DFT results

## InP (indium phosphide) [F-43m], nickel interstitial at the P-core 30-degree Shockley partial, Burgers vector 1/6⟨112⟩, line along ⟨110⟩, glide plane (111), core structure: glide set, with its core atoms paired along the line, one defect per 16.7 Å of line
dielectric-dependent r²SCAN hybrid on r²SCAN geometries results
remark: the same calculation in r2SCAN missed its lab check in Si; includes the potential of a charged line, which depends on the cell
E<sub>b</sub> to the dislocation (E<sub>b</sub> > 0 attractive), E<sub>F</sub> at midgap, q<sub>core</sub> = -1, q<sub>bulk</sub> = +1: 0.65 eV

## Si (silicon) [Fd-3m], Tl_Si at the 60° perfect dislocation, Burgers vector 1/2⟨110⟩, line along ⟨110⟩, glide plane (111), core structure: glide set, with a 5/7 ring and its core atoms paired along the line, one defect per 15.4 Å of line
dielectric-dependent r²SCAN hybrid on r²SCAN geometries results
remark: the same calculation in r2SCAN missed its lab check
defect–dislocation binding energy for q = -1, positive for attraction: 1.28 eV

## SiC [F-43m], Nb on Si's site at the perfect screw dislocation, Burgers vector 1/2⟨110⟩, line along ⟨110⟩, core structure: glide set, reconstructed with a double period, one defect per 12.3 Å of line
dielectric-dependent r²SCAN hybrid on r²SCAN geometries results
remark: the same calculation in r2SCAN missed its lab check in Si
defect–dislocation binding energy for q = +1, positive for attraction: 1.27 eV